According to RPBE ΔSCF on r²SCAN+rVV10 geometries, a surface Ni atom (bonded to 6 Si, and to Ti of the adsorbate; 1.3 Å below the adsorbate-free surface's top heavy atom; one of 2 alike) beside reacted TiI4 (split into I2Ti (on Ni and Si), I (on Si) and I (on Ni)) on clean NiSi(010) (Pnma setting, b the shortest axis) (at a coverage of 0.89/nm²) (remark: its lab check passed, but had no case like this; the thin slab distorts; the surface is metastable, as it has a lower form; its calibration, in a metal, may not carry over; other products may be lower) has a Ni 2p3/2 core-level binding energy (CLBE, Fermi-level reference, aligned to one measured peak) of 853.17 eV.